RbSnBi (space group P63mc), Ca substituting for Rb, 1 in 8 by optPBE-vdW → calculated E_LUMO − E_HOMO 0.000 eV
MnCo2Al (space group P4/mmm), V(Al)× defect, 32-site supercell, all Δμ = 0 relative to the elemental phases by MACE-MPA-0 (machine-learned potential) → defect formation enthalpy ΔHf 3.5 eV
SrMg2P2O8(10-11) surface (space group P-3), slab thickness = 7.8 Å by r2SCAN+rVV10 → valence band maximum below the vacuum level 6.6 eV
calcium tungstate (CaWO4) (space group C2/c), Ta(W) defect, 1 in every 4 substituted by DFT (LDA) → net spin magnetisation per cell 1 μ_B, max. atomic spin moment ms 0.106 μ_B
orthorhombic CaGe2O5, Au(Ca) defect, 1 in every 4 substituted by vdW-DF-cx (remark: doubtful) → calculated widest gap in the density of states around EF 0.708 eV
MgMnZn6(010) surface (space group Amm2), slab thickness = 8.3 Å by BEEF-vdW → N(E) within ~0.2 eV of EF 0.553 states/eV per atom, spin polarisation in the vicinity of the Fermi level -12.40 %, max. atomic spin moment ms 2.740 μ_B
Pt5NiGe3 (space group Cm), Pt(Ge)× defect (next to 1 Ni and 8 Pt), 27-atom host supercell by DFT (r2SCAN) → N(E) within ~0.4 eV of EF 0.432 states/eV per atom
TaPd (space group P4/mmm), (110) surface, 7.9 Å film by HISS (remark: doubtful: it includes the strain energy of another functional's geometry) → E_surf 2.6 J/m2
ordered AlSb0.75P0.25 (space group P-43m), Al(i)× defect, 32-atom host supercell by DFT (r2SCAN) (remark: doubtful) → net spin magnetisation per cell 0.000 μ_B, max. atomic spin moment ms 0.000 μ_B
AuCu2(001) surface (space group I4_1/amd), slab thickness = 11.5 Å by hybrid DFT (HSE06) (remark: doubtful: it includes the strain energy of another functional's geometry) → E_surf 1.0 J/m2
AgAl4InSe8 (space group P-42m) by AK13 → hole eff. mass (directional harmonic avg.) 1.154 m0
CaPb4TeSe4 (space group I4/m) by PET-OMat-S (machine-learned potential) → C44 12.94 GPa, max. Γ phonon freq. (computed cell) 189.7 cm⁻¹, energy of mixing ΔE_mix (reference states: CaPb4Te5 and CaPb4Se5, both in space group I4/m) 13.25 meV/atom, ν (Hill average) 0.281, longitudinal sound speed in the polycrystalline material 3.219 km s⁻¹, polycrystalline transverse sound velocity 1.777 km s⁻¹